- CdTe, (110) surface, 11.5 Å thick film: revPBE+D3 (remark: doubtful: it includes the strain energy of another functional's geometry) surface energy per unit area 0.42 J m-2
- NaHS in P21/m, (110) surface, 8.7 Å thick film: r2SCAN surface energy per unit area 0.18 J m-2
- Ti2CN in P4/mmm, (110) surface, 12.9 Å thick film: PBE surface energy per unit area 1.39 J m-2
- CrSi in P213, (001) surface, 9.1 Å film: LDA (remark: doubtful: it includes the strain energy of another functional's geometry) surface energy per unit area 2.55 J m-2
- Mg5Au in R32, (10-10) surface, 7.7 Å thick film: PET-MAD-S 1.6 (machine-learned potential) surface energy per unit area 0.71 J m-2
- LiCuO2 in C2/m, (100) surface, 7.5 Å thick film: WC surface energy per unit area 0.45 J m-2
- WMoN in P2/m, (110) surface, 9.9 Å thick film: PBE surface energy per unit area 2.27 J m-2
- MgAg2 in C2/m, (110) surface, 5.9 Å film: PBE surface energy per unit area 0.83 J m-2
- villiaumite (NaF), (001) surface, 13.9 Å thick film: PBEsol surface energy per unit area 0.29 J m-2
- BaRh2AsP in I4mm, (100) surface, 5.9 Å thick film: PW91 (remark: doubtful: it includes the strain energy of another functional's geometry) surface energy per unit area 1.07 J m-2
- Tl2WCl6 in Fm-3m, (111) surface, 11.6 Å thick film: PET-OMAD-S (machine-learned potential) surface energy per unit area 0.07 J m-2
- wurtzite AlP in P63mc, (10-10) surface, 10.0 Å thick film: PBEsol+D3 (remark: doubtful: it includes the strain energy of another functional's geometry) surface energy per unit area 1.04 J m-2
- Zn5S2SeTe2 in Imm2, (010) surface, 8.2 Å thick film: PET-OMat-S+D3(BJ) (machine-learned potential) surface energy per unit area 0.50 J m-2
- Cd2ZnTe3 in P3m1, (11-20) surface, 6.7 Å film: MACE-MPA-0 (machine-learned potential) surface energy per unit area 0.17 J m-2
- Ga3AlIn2N6 in P31m, (10-10) surface, 14.8 Å thick film: MACE-MPA-0 (machine-learned potential) surface energy per unit area 1.37 J m-2
- beta-Sn3N4 in P63/m, (10-10) surface, 7.6 Å thick film: PBE (remark: doubtful: it includes the strain energy of another functional's geometry) surface energy per unit area 1.21 J m-2